monoclinic ZrO2 (P21/c), Y on Zr's site next to interstitial H, charge +1, spin 1/2, about C1 symmetry, nucleus: Zr with 7 O at 2.08 to 2.19 Å, 2.08 Å from the atom with the most spin
functional: PBEsol on HSE06 geometries
remark: a lower, rearranged state exists; the isotropic part lacks core polarization
anisotropic component (A∥ − A_iso)/2 of the ⁹¹Zr hyperfine tensor: -0.54 MHz

HfZrO4 (Pc), Ti on Hf's site next to interstitial H, polar orthorhombic phase, Hf and Zr in alternate (001) planes, charge -3, spin 1, about C1 symmetry, nucleus: Zr with 7 O at 2.07 to 2.34 Å, 3.4 Å from the atom with the most spin
functional: r2SCAN on HSE06 geometries
remark: hardly checked against measurements for such a metal; the isotropic part lacks core polarization; in a test radical the isotropic part was over 25% off the all-electron value
anisotropic component (A∥ − A_iso)/2 of the ⁹¹Zr hyperfine tensor: -0.39 MHz